DFT results

| formula | symmetry | case | method | remark | substitution energy [eV] |
|---|---|---|---|---|---|
| Y3Sc2Al2N7 | C2/m | O atom occupying a N lattice site (next to 3 Al and 3 Y), site fraction 1/21 | PBEsol | doubtful | -3.08 |
| BeZn3O4 | Pmn2_1 | Ag atom occupying a Zn lattice site (site 1 of 2), site fraction 1/12 | PET-OMat-S (machine-learned potential) | - | 3.44 |
| UIr3B2 | P6/mmm | Rh atom occupying an Ir lattice site, site fraction 1/18 | LDA | doubtful: it includes the strain energy of another functional's geometry | -0.17 |
| Ca2Pd3AuAl4 | P-4m2 | Na substituting for Ca, 1 in 8 | HSE06 | doubtful: it includes the strain energy of another functional's geometry | 1.36 |